Q: What does RPBE//rev-vdW-DF2 give for the Langmuir–Hinshelwood step cyclo[CCH2CH2CHCCH2CHCH](a) + O(a) → cyclo[CCH2CHCHCCH2CHCH](a) + OH(a) over Rh(100)?
A: The ΔE‡ from the separately adsorbed reactants is 1.19 eV.